Calculated properties

When the (111) surface of SmSnBi (space group Cmcm) is calculated with r2SCAN+rVV10, the surface energy is 1.00 J m-2.
We ran r2SCAN meta-GGA on the (10$\bar{1}$2) face of Hf$_{3}$C$_{2}$N (space group P$\bar{3}$m1) and found that its surface energy is 1.80 J m-2.
When the (010) surface of ScPdZn (space group Cmcm) is calculated with r2SCAN meta-GGA, the surface energy is 1.46 J m-2.
When the (210) face of ullmannite-type BiIrSe is calculated with r2SCAN meta-GGA (remark: may be polar), the surface energy is 1.14 J m-2.
We ran r2SCAN meta-GGA on the (101) face of dihafnium silicide (space group I4/mcm) and found that its surface energy is 2.32 J m-2.
When the (110) face of Ag$_{2}$CdGeS$_{4}$ (space group Pmn2$_{1}$) is calculated with r2SCAN+rVV10, the surface energy is 0.40 J m-2.
We ran r2SCAN meta-GGA on the (110) face of chalcopyrite BeSiP$_{2}$ and found that its surface energy is 1.21 J m-2.
When the (201) surface of In4SbS8 (space group Cm) is calculated with DFT (PBEsol) (remark: perhaps lowered by a distortion), the surface energy is 0.16 J m-2.